When C-site Sn in 4H-silicon carbide (space group P63mc) (4H polytype, C(h) site, q = +2, no phonon-carrier scattering, directionally averaged) is calculated with PBEsol (partly with r²SCAN force constants) + T-matrix and Boltzmann transport (remark: the same calculation in r2SCAN missed its lab check on dopants that give free carriers; the defect's scattering is probably a little low; rough, as its electronic state depends on the k-points; the force constants are rough; sensitive to a small gap between the defect's levels), the 300 K lattice thermal conductivity at a defect density of 1E17 cm-3 is 418 W/(m K), the lattice thermal conductivity at 300 K for a defect concentration of 1 × 10¹⁸ cm⁻³ is 377 W/(m K), the κ_L at 300 K with 1 × 10¹⁹ defects/cm³ is 246 W/(m K) and the κ_ph (T = 300 K, N_def = 1 × 10²⁰ cm⁻³) is 96.7 W/(m K).